First-principles data

formula, case, method, remark, "energy with that O displaced into the electrode, relative to leaving it in place [eV]"
a shorted capacitor of polar (Pca21) Hf0.5Zr0.5O2 (001) between Ag(111) electrodes, "8 cation planes thick, ordered alloy, fcc Ag strained to fit the film, abrupt single-domain model, polarization counted from cubic fluorite, polarized from bottom to top, with one O moved from the film's outermost layer into the electrode at the top interface, one per 79 Å², neutral cell", PBEsol on r²SCAN+rVV10 geometries, the same calculation in r2SCAN+rVV10 missed its lab check; includes a change in the film far from the defect, 4.11